Computed values

r2SCAN+rVV10 run on MnZn₈Hg₇Se₈S₈ (R3m, #160), (101̄1)-oriented surface (remark: may be polar) finished: surface formation energy = 0.71 J m-2
r2SCAN meta-GGA run on Y2AcS4 (Cmcm), (131) surface finished: surface formation energy = 0.76 J m-2
r2SCAN+rVV10 run on Na₃SbO (P2₁, #4), (101̄)-oriented surface finished: surface formation energy = 0.53 J m-2
r2SCAN meta-GGA run on Ga₂ZnBeAs₂Te₂ (P2, #3), (011)-oriented surface finished: surface formation energy = 0.49 J m-2
r2SCAN meta-GGA run on PbCoWTa (P4/nmm, #129), (001)-oriented surface finished: surface formation energy = 0.13 J m-2
r2SCAN+rVV10 run on zincblende aluminum arsenide, (311)-oriented surface (remark: may be polar) finished: surface formation energy = 1.26 J m-2
r2SCAN meta-GGA run on Ir₄Pt₃PdNi₈O₃₂ (Pmm2, #25), (010)-oriented surface finished: surface formation energy = 1.08 J m-2
r2SCAN meta-GGA run on Ga₃Co₄Y₅ (Pm, #6), (100)-oriented surface finished: surface formation energy = 1.15 J m-2
r2SCAN+rVV10 run on LaSCl (lanthanum sulfide chloride) (F4̄3m, #216), (110)-oriented surface finished: surface formation energy = 0.57 J m-2
r2SCAN+rVV10 run on InAlOTe2 (Cm), (201) surface finished: surface formation energy = 0.41 J m-2
r2SCAN+rVV10 run on BiGa₁₅Sb₁₆ (I4̄3m, #217), (110)-oriented surface finished: surface formation energy = 0.55 J m-2
r2SCAN meta-GGA run on SiSe₂ (silicon diselenide) (Ibam, #72), (210)-oriented surface finished: surface formation energy = 0.04 J m-2